Relaxed structures from a DFT study of Pt on Ge's site at the 90° Shockley partial in Ge (Fd-3m)

They can include metastable forms and reference structures, such as a clean host or a free molecule. Learned potentials proposed many of the starting structures, and made any amorphous part.

The defect in the dipole's cell (Ge575Pt, charge -2), relaxed in r2SCAN:
576
Lattice="19.6782 -19.7375 0.0104 21.9969 19.7375 -0.0297 0 0 16.0607" pbc="T T T"
Ge 20.504 -16.856 0.014
Ge 22.786 -16.02 0.013
Ge 15.743 -13.556 0.009
Ge 22.696 -13.563 0.009
Ge 18.059 -12.733 0.011
Ge 24.974 -12.697 0.006
Ge 11.012 -10.295 0.012
Ge 18.026 -10.265 0.008
Ge 24.946 -10.256 0.003
Ge 20.346 -9.448 0.006
Ge 20.376 -6.985 0.008
Ge 27.264 -7.001 -0.006
Ge 15.733 -6.155 0.002
Ge 22.699 -6.165 0.005
Ge 29.572 -6.207 0.01
Ge 8.61 -6.146 0.009
Ge 29.599 -3.771 0.029
Ge 36.287 -3.771 -0.012
Ge 15.835 -3.686 0.002
Ge 22.804 -3.702 0.004
Ge 3.822 -2.88 0.021
Ge 18.207 -2.876 0.003
Ge 25.133 -2.881 0.001
Ge 18.527 -0.423 0.01
Ge 1.124 0.414 0.034
Ge 20.864 0.415 -0.006
Ge 28.293 2.755 -0.008
Ge 35.544 2.848 -0.001
Ge 7.675 2.917 -0.005
Ge 21.168 2.868 0.004
Ge 14.362 3.02 0.017
Ge 23.522 3.689 0.009
Ge 37.842 3.714 -0.019
Ge 16.665 3.768 0.005
Ge 30.678 6.041 0.021
Ge 16.723 6.205 0.007
Ge 23.623 6.153 0.002
Ge 33.01 6.94 -0.01
Ge 19.031 7.009 0
Ge 25.97 6.955 0.009
Ge 25.989 9.428 -0.001
Ge 12.157 9.462 -0.012
Ge 19.045 9.458 0.003
Ge 14.452 10.274 0.025
Ge 21.351 10.281 -0.006
Ge 28.321 10.253 0.01
Ge 21.308 12.74 -0.008
Ge 28.288 12.733 -0.006
Ge 16.703 13.528 -0.014
Ge 23.615 13.561 -0.011
Ge 23.515 16.023 -0.012
Ge 18.868 16.842 -0.015
Ge 31.876 -2.905 0.123
Ge 3.49 -0.415 0.083
Ge 7.949 0.448 0.072
Ge 30.723 3.526 0.125
Ge 14.414 12.711 0.061
Ge 13.925 0.642 0.275
Ge 32.28 -0.488 0.541
Ge 11.605 0.65 1.305
Ge 34.636 -0.58 1.707
Ge 11.046 3.002 1.842
Ge 12.197 -6.082 1.942
Ge 12.233 -3.577 1.874
Ge 24.355 0.39 1.947
Ge 8.718 7.07 1.938
Ge 17.043 -16.851 2.018
Ge 19.337 -16.018 2.023
Ge 19.233 -13.561 2.017
Ge 26.127 -13.527 1.999
Ge 14.531 -12.758 2.017
Ge 21.534 -12.739 2.015
Ge 14.521 -10.273 2.01
Ge 21.497 -10.285 2.012
Ge 28.377 -10.246 1.983
Ge 23.796 -9.456 2.013
Ge 30.69 -9.486 2.004
Ge 9.842 -9.44 2.024
Ge 16.853 -9.445 2.018
Ge 30.675 -7.067 2.013
Ge 16.883 -6.971 2.022
Ge 23.819 -7.012 2.012
Ge 9.844 -6.93 2.011
Ge 19.225 -6.162 2.018
Ge 26.122 -6.205 2.005
Ge 26.194 -3.768 2.007
Ge 5.028 -3.692 2.034
Ge 19.332 -3.696 2.022
Ge 28.488 -2.995 2.043
Ge 35.162 -2.961 1.998
Ge 21.68 -2.874 2.012
Ge 7.351 -2.829 2.043
Ge 14.678 -2.815 1.988
Ge 28.988 -0.613 2.019
Ge 21.979 -0.42 1.994
Ge 17.495 0.425 2.039
Ge 39.348 0.42 1.985
Ge 24.691 2.844 1.999
Ge 4.266 2.886 2.014
Ge 17.727 2.883 2.016
Ge 27.101 3.606 1.999
Ge 34.231 3.609 1.988
Ge 20.051 3.703 2.012
Ge 6.511 3.768 1.98
Ge 13.276 3.899 1.997
Ge 27.155 6.097 1.999
Ge 34.205 6.101 1.989
Ge 20.153 6.162 2.007
Ge 13.302 6.305 2.011
Ge 29.516 6.905 2.035
Ge 15.61 7.043 2.014
Ge 22.476 6.988 2.006
Ge 29.514 9.411 2.01
Ge 15.606 9.472 2.024
Ge 22.502 9.452 2.004
Ge 17.899 10.29 2.007
Ge 24.826 10.271 2.002
Ge 17.851 12.736 2.005
Ge 24.793 12.74 2
Ge 20.141 13.561 1.999
Ge 27.114 13.576 2.002
Ge 20.033 16.013 1.99
Ge 22.316 16.847 1.991
Ge 22 19.31 2
Ge 32.942 -6.215 2.092
Ge 15.18 -0.384 2.084
Ge 4.667 0.433 2.088
Ge 31.93 2.58 2.128
Ge 32.887 -3.777 2.159
Ge 7.082 -0.357 2.197
Pt 31.152 0.319 2.445
Ge 11.742 -0.357 3.609
Ge 35.702 0.362 3.801
Ge 11.128 -2.765 3.91
Ge 38.131 -0.428 3.926
Ge 27.725 0.305 3.918
Ge 9.89 3.855 3.862
Ge 9.876 6.279 3.921
Ge 20.513 -16.852 4.029
Ge 22.791 -16.012 4.031
Ge 15.732 -13.58 4.019
Ge 22.692 -13.561 4.023
Ge 18.05 -12.749 4.024
Ge 24.98 -12.729 4.018
Ge 11.011 -10.306 4.027
Ge 18.023 -10.282 4.021
Ge 24.941 -10.286 4.016
Ge 20.343 -9.461 4.02
Ge 27.234 -9.463 4.001
Ge 13.337 -9.424 4.007
Ge 20.375 -6.999 4.02
Ge 27.237 -7.036 4.014
Ge 13.352 -6.921 3.986
Ge 29.548 -6.293 4.025
Ge 22.693 -6.172 4.018
Ge 8.681 -6.059 4.03
Ge 15.714 -6.127 4.027
Ge 29.569 -3.89 4.035
Ge 22.799 -3.714 4.017
Ge 36.295 -3.743 4.023
Ge 15.789 -3.645 4.035
Ge 8.667 -3.537 4.023
Ge 3.791 -2.889 4.029
Ge 18.184 -2.861 4.03
Ge 25.117 -2.894 4.011
Ge 3.468 -0.425 4.035
Ge 25.384 -0.44 3.982
Ge 1.139 0.422 4.008
Ge 20.878 0.414 4.034
Ge 28.236 2.745 4.024
Ge 35.498 2.842 3.969
Ge 14.299 2.909 3.981
Ge 21.18 2.869 4.015
Ge 7.625 3.016 4.014
Ge 16.612 3.714 4.018
Ge 23.534 3.687 4
Ge 37.816 3.686 3.994
Ge 16.702 6.169 4.018
Ge 23.635 6.156 4.005
Ge 33.001 6.926 4.002
Ge 19.013 6.986 4.012
Ge 25.985 6.962 3.998
Ge 12.163 7.075 4.015
Ge 19.034 9.439 4.008
Ge 26.008 9.445 4.002
Ge 12.152 9.494 4.021
Ge 14.458 10.271 4.033
Ge 21.34 10.27 4.01
Ge 28.347 10.285 4.009
Ge 21.298 12.728 4.005
Ge 28.337 12.783 4.003
Ge 16.699 13.548 4.015
Ge 23.603 13.55 4.003
Ge 23.493 16.009 3.996
Ge 18.872 16.858 3.991
Ge 18.505 -0.408 4.087
Ge 14.037 0.446 4.064
Ge 30.692 3.502 4.07
Ge 30.661 6.032 4.066
Ge 14.425 12.698 4.058
Ge 31.758 -2.877 4.189
Ge 8.052 0.627 4.3
Ge 31.112 -0.499 4.727
Ge 10.361 0.641 5.343
Ge 28.876 -0.66 5.833
Ge 34.845 -0.436 5.942
Ge 39.329 0.407 5.931
Ge 10.927 2.982 5.87
Ge 17.023 -16.863 6.032
Ge 19.323 -16.031 6.038
Ge 19.225 -13.57 6.034
Ge 26.126 -13.513 6.039
Ge 14.552 -12.741 6.025
Ge 21.528 -12.746 6.033
Ge 14.528 -10.263 6.012
Ge 21.491 -10.29 6.031
Ge 28.387 -10.26 6.002
Ge 23.793 -9.464 6.023
Ge 30.687 -9.461 6.04
Ge 9.838 -9.447 6.033
Ge 16.859 -9.446 6.026
Ge 16.89 -6.976 6.023
Ge 23.81 -7.019 6.027
Ge 30.679 -7.043 6.048
Ge 9.842 -6.941 6.034
Ge 19.23 -6.166 6.026
Ge 26.111 -6.215 6.021
Ge 12.19 -6.09 6.01
Ge 26.167 -3.784 6.026
Ge 5.01 -3.714 6.025
Ge 19.34 -3.704 6.026
Ge 12.219 -3.587 5.986
Ge 28.462 -3.037 6.019
Ge 21.686 -2.876 6.024
Ge 35.145 -2.905 6.023
Ge 7.312 -2.825 6.018
Ge 21.992 -0.423 6.033
Ge 24.329 0.41 6.004
Ge 4.272 2.897 6.027
Ge 17.713 2.875 6.028
Ge 24.663 2.862 6.016
Ge 13.238 3.744 5.998
Ge 20.048 3.696 6.019
Ge 27.049 3.652 5.992
Ge 34.308 3.662 6.015
Ge 6.522 3.791 6.043
Ge 27.13 6.129 6.014
Ge 34.231 6.138 6.006
Ge 13.271 6.19 6.005
Ge 20.15 6.159 6.018
Ge 29.483 6.948 6.032
Ge 8.735 7.046 5.957
Ge 15.576 7 6.024
Ge 22.478 6.977 6.013
Ge 15.588 9.443 6.036
Ge 22.501 9.442 6.014
Ge 29.5 9.439 6.026
Ge 17.892 10.257 6.015
Ge 24.826 10.257 6.011
Ge 17.855 12.702 6.006
Ge 24.787 12.726 6.007
Ge 20.139 13.56 6.009
Ge 27.105 13.557 6.008
Ge 20.039 16.019 6
Ge 22.325 16.85 6.004
Ge 22.023 19.318 5.977
Ge 32.968 -6.239 6.08
Ge 32.919 -3.812 6.113
Ge 14.631 -2.813 6.068
Ge 6.803 -0.386 6.126
Ge 4.499 0.43 6.064
Ge 17.324 0.431 6.097
Ge 31.994 2.779 6.124
Ge 14.897 -0.345 6.204
Ge 32.558 0.361 6.467
Ge 10.228 -0.39 7.621
Ge 10.847 -2.803 7.916
Ge 27.895 0.334 7.88
Ge 36.017 0.374 7.913
Ge 9.893 3.841 7.912
Ge 20.51 -16.856 8.044
Ge 22.789 -16.019 8.044
Ge 15.735 -13.567 8.039
Ge 22.698 -13.561 8.039
Ge 18.053 -12.739 8.043
Ge 24.977 -12.695 8.038
Ge 11.006 -10.303 8.044
Ge 18.021 -10.271 8.039
Ge 24.95 -10.252 8.034
Ge 13.342 -9.457 8.023
Ge 20.342 -9.451 8.038
Ge 27.251 -9.433 8.01
Ge 13.375 -6.967 8
Ge 20.372 -6.988 8.04
Ge 27.269 -6.994 8.026
Ge 15.729 -6.159 8.033
Ge 22.695 -6.165 8.036
Ge 8.608 -6.145 8.038
Ge 36.307 -3.786 8
Ge 8.523 -3.669 8.027
Ge 15.832 -3.689 8.034
Ge 22.799 -3.702 8.039
Ge 3.821 -2.881 8.048
Ge 18.204 -2.878 8.034
Ge 25.128 -2.881 8.029
Ge 18.526 -0.424 8.041
Ge 25.489 -0.431 7.977
Ge 38.326 -0.432 7.981
Ge 20.863 0.415 8.021
Ge 28.211 2.8 7.99
Ge 35.521 2.817 8.023
Ge 7.676 2.916 8.025
Ge 21.166 2.868 8.031
Ge 14.364 3.019 8.046
Ge 23.52 3.691 8.025
Ge 37.823 3.703 8.023
Ge 16.667 3.769 8.033
Ge 30.648 6.078 8.037
Ge 16.724 6.207 8.033
Ge 23.621 6.155 8.027
Ge 9.869 6.262 7.965
Ge 32.998 6.927 8.013
Ge 12.168 7.036 8.009
Ge 19.032 7.009 8.027
Ge 25.967 6.956 8.024
Ge 25.987 9.43 8.025
Ge 12.161 9.456 8.017
Ge 19.046 9.458 8.027
Ge 14.457 10.265 8.048
Ge 21.352 10.279 8.021
Ge 28.318 10.256 8.034
Ge 21.308 12.738 8.017
Ge 28.285 12.735 8.024
Ge 16.714 13.516 8.01
Ge 23.616 13.559 8.017
Ge 23.514 16.021 8.013
Ge 18.883 16.838 8.01
Ge 29.577 -6.192 8.05
Ge 29.608 -3.748 8.057
Ge 3.492 -0.416 8.107
Ge 1.127 0.413 8.053
Ge 7.948 0.448 8.102
Ge 30.63 3.575 8.052
Ge 14.425 12.699 8.075
Ge 31.917 -2.969 8.178
Ge 13.927 0.642 8.305
Ge 32.495 -0.632 8.736
Ge 11.606 0.649 9.334
Ge 34.798 -0.625 9.773
Ge 12.231 -3.577 9.905
Ge 11.047 3.001 9.871
Ge 17.05 -16.853 10.046
Ge 19.238 -13.557 10.046
Ge 26.128 -13.529 10.029
Ge 14.504 -12.799 10.046
Ge 21.539 -12.732 10.044
Ge 14.5 -10.301 10.039
Ge 21.505 -10.274 10.041
Ge 28.379 -10.25 10.013
Ge 16.839 -9.465 10.049
Ge 30.693 -9.496 10.033
Ge 23.807 -9.439 10.043
Ge 30.683 -7.078 10.039
Ge 23.834 -6.988 10.042
Ge 9.841 -6.929 10.041
Ge 19.217 -6.17 10.049
Ge 26.143 -6.17 10.034
Ge 12.194 -6.082 9.972
Ge 26.231 -3.717 10.038
Ge 35.218 -3.018 10.038
Ge 21.671 -2.876 10.044
Ge 14.676 -2.815 10.018
Ge 28.786 -0.455 9.997
Ge 21.96 -0.419 10.032
Ge 24.329 0.403 9.987
Ge 39.375 0.42 10.004
Ge 4.269 2.885 10.043
Ge 17.728 2.885 10.046
Ge 24.667 2.855 10.031
Ge 34.173 3.521 10.024
Ge 27.065 3.635 10.027
Ge 20.055 3.704 10.043
Ge 6.512 3.766 10.01
Ge 13.277 3.897 10.027
Ge 34.159 6.046 10.019
Ge 27.135 6.118 10.031
Ge 20.153 6.163 10.038
Ge 13.305 6.301 10.04
Ge 15.613 7.04 10.043
Ge 22.477 6.987 10.037
Ge 8.719 7.066 9.968
Ge 29.506 9.423 10.042
Ge 22.501 9.451 10.034
Ge 17.905 10.284 10.036
Ge 24.826 10.267 10.033
Ge 17.86 12.728 10.032
Ge 24.791 12.738 10.03
Ge 20.148 13.556 10.028
Ge 27.111 13.576 10.033
Ge 20.042 16.007 10.018
Ge 22.323 16.844 10.02
Ge 22.019 19.309 10.024
Ge 19.343 -16.015 10.051
Ge 9.838 -9.439 10.053
Ge 16.873 -6.984 10.052
Ge 32.969 -6.277 10.126
Ge 5.025 -3.692 10.064
Ge 19.323 -3.702 10.054
Ge 28.545 -2.919 10.073
Ge 7.348 -2.829 10.073
Ge 15.181 -0.384 10.116
Ge 4.664 0.431 10.117
Ge 17.496 0.426 10.072
Ge 31.705 2.76 10.136
Ge 29.496 6.92 10.062
Ge 15.611 9.468 10.052
Ge 32.95 -3.855 10.179
Ge 7.079 -0.358 10.226
Ge 31.079 0.352 10.431
Ge 11.741 -0.356 11.638
Ge 35.8 0.358 11.848
Ge 11.127 -2.764 11.94
Ge 9.89 3.853 11.892
Ge 15.732 -13.582 12.048
Ge 24.98 -12.729 12.046
Ge 24.941 -10.286 12.045
Ge 20.344 -9.459 12.049
Ge 27.233 -9.467 12.028
Ge 13.334 -9.429 12.038
Ge 20.377 -6.997 12.049
Ge 27.234 -7.04 12.04
Ge 13.349 -6.924 12.015
Ge 29.544 -6.309 12.042
Ge 22.696 -6.166 12.048
Ge 22.8 -3.708 12.045
Ge 25.122 -2.885 12.042
Ge 25.358 -0.428 12.029
Ge 38.196 -0.432 11.96
Ge 1.141 0.421 12.042
Ge 27.679 0.367 11.996
Ge 35.496 2.827 12.006
Ge 14.3 2.909 12.012
Ge 7.625 3.014 12.044
Ge 16.613 3.715 12.05
Ge 23.536 3.689 12.048
Ge 37.816 3.686 12.014
Ge 23.633 6.158 12.043
Ge 9.877 6.275 11.951
Ge 33.002 6.922 12.039
Ge 19.014 6.985 12.044
Ge 25.983 6.961 12.045
Ge 12.165 7.069 12.044
Ge 19.035 9.438 12.043
Ge 26.006 9.445 12.04
Ge 12.156 9.486 12.05
Ge 21.341 10.268 12.043
Ge 28.344 10.285 12.047
Ge 21.299 12.727 12.039
Ge 28.334 12.785 12.036
Ge 23.604 13.548 12.036
Ge 23.493 16.008 12.03
Ge 18.894 16.849 12.027
Ge 20.518 -16.852 12.057
Ge 22.795 -16.012 12.059
Ge 22.694 -13.561 12.052
Ge 18.051 -12.749 12.051
Ge 11.006 -10.306 12.055
Ge 18.023 -10.282 12.05
Ge 8.679 -6.058 12.06
Ge 15.711 -6.13 12.057
Ge 29.563 -3.905 12.058
Ge 36.326 -3.77 12.072
Ge 15.785 -3.647 12.065
Ge 8.665 -3.535 12.053
Ge 3.791 -2.89 12.062
Ge 18.179 -2.861 12.062
Ge 3.469 -0.425 12.068
Ge 18.502 -0.407 12.122
Ge 14.036 0.447 12.094
Ge 20.876 0.415 12.077
Ge 28.178 2.803 12.075
Ge 21.18 2.87 12.052
Ge 30.645 6.081 12.105
Ge 16.702 6.17 12.051
Ge 14.467 10.25 12.07
Ge 14.445 12.672 12.103
Ge 16.716 13.526 12.053
Ge 31.794 -3.008 12.197
Ge 30.62 3.581 12.174
Ge 8.049 0.625 12.331
Ge 31.223 -0.656 12.707
Ge 10.36 0.639 13.373
Ge 28.933 -0.65 13.814
Ge 10.925 2.981 13.902
Ge 14.53 -10.26 14.043
Ge 28.386 -10.262 14.03
Ge 26.12 -6.205 14.048
Ge 12.189 -6.09 14.039
Ge 12.218 -3.587 14.015
Ge 28.484 -3.032 14.043
Ge 35.151 -2.914 14.049
Ge 7.312 -2.825 14.05
Ge 34.916 -0.441 13.954
Ge 39.34 0.41 13.984
Ge 13.237 3.743 14.029
Ge 34.322 3.671 14.049
Ge 34.238 6.145 14.043
Ge 13.27 6.189 14.038
Ge 8.734 7.044 13.986
Ge 22.5 9.442 14.048
Ge 24.825 10.257 14.048
Ge 24.786 12.726 14.041
Ge 20.14 13.559 14.046
Ge 27.104 13.558 14.042
Ge 20.043 16.018 14.044
Ge 22.328 16.85 14.041
Ge 22.028 19.318 14.018
Ge 17.029 -16.86 14.056
Ge 19.328 -16.028 14.061
Ge 19.228 -13.567 14.063
Ge 26.125 -13.514 14.069
Ge 14.558 -12.737 14.055
Ge 21.531 -12.743 14.061
Ge 21.494 -10.285 14.06
Ge 23.797 -9.459 14.052
Ge 30.687 -9.466 14.063
Ge 9.839 -9.445 14.066
Ge 16.862 -9.444 14.055
Ge 16.891 -6.975 14.052
Ge 23.816 -7.011 14.056
Ge 30.679 -7.048 14.071
Ge 9.841 -6.94 14.062
Ge 32.972 -6.253 14.112
Ge 19.232 -6.165 14.055
Ge 26.179 -3.769 14.053
Ge 5.009 -3.713 14.058
Ge 19.341 -3.703 14.054
Ge 21.688 -2.874 14.055
Ge 14.63 -2.813 14.099
Ge 22.001 -0.423 14.073
Ge 4.497 0.429 14.099
Ge 17.321 0.431 14.129
Ge 24.346 0.407 14.073
Ge 4.271 2.897 14.058
Ge 17.712 2.876 14.061
Ge 24.668 2.86 14.067
Ge 27.058 3.646 14.093
Ge 20.047 3.697 14.055
Ge 6.522 3.79 14.072
Ge 27.133 6.125 14.065
Ge 20.149 6.16 14.053
Ge 29.485 6.942 14.099
Ge 15.576 6.997 14.061
Ge 22.477 6.978 14.051
Ge 15.59 9.439 14.079
Ge 29.502 9.436 14.063
Ge 17.893 10.254 14.053
Ge 17.858 12.698 14.052
Ge 32.926 -3.83 14.175
Ge 6.801 -0.386 14.159
Ge 14.894 -0.345 14.234
Ge 31.997 2.814 14.154
Ge 32.643 0.406 14.337
Ge 10.228 -0.39 15.652
Ge 10.847 -2.803 15.947
Ge 9.892 3.842 15.942
Ge 27.247 -9.438 16.037
Ge 13.378 -6.963 16.029
Ge 25.569 -0.441 16.016
Ge 38.3 -0.428 16.022
Ge 28.037 0.272 15.985
Ge 35.987 0.392 15.976
Ge 9.868 6.264 15.996
Ge 12.166 7.04 16.04
Ge 13.349 -9.449 16.054
Ge 8.524 -3.67 16.058
